Simulation summary

Compound & Symmetry & Case & Functional & Remark & ²⁷Al isotropic hyperfine coupling constant [MHz] & Axial part b of the aluminum-27 hyperfine interaction (A∥ = A$_{iso}$ + 2b) [MHz] \\
\hline
alpha-Al$_{2}$O$_{3}$ & R$\bar{3}$c & Si$_{Al}$–Si$_{Al}$ pair, charge -1, spin 1/2, about C3 symmetry, nucleus: Al with 6 O at 1.84 to 2.03 Å, 3.16 Å from the atom with the most spin, mean of 3 alike & hybrid DFT (HSE06) & this charge is never the stable one; the isotropic part lacks core polarization & 7.23 & 0.74 \\
w-AlN & - & Ge$_{Al}$–V$_{Al}$ pair, charge 0, spin 1, about C1 symmetry, nucleus: Al with 4 N at 1.87 to 1.90 Å, 3.17 Å from the atom with the most spin & PBEsol on HSE06 geometries & the isotropic part lacks core polarization & -10.4 & 0.40 \\